DFT results

Crystal; Symmetry; Functional; Density ρ [g cm⁻³]; Signed distance to the hull of all other phases (positive above) [meV/atom]; E_coh per atom [eV/atom]; DOS at E_F [per eV per atom]
RhV; Cmmm; PBE; 9.36; -30; 5.95; 0.79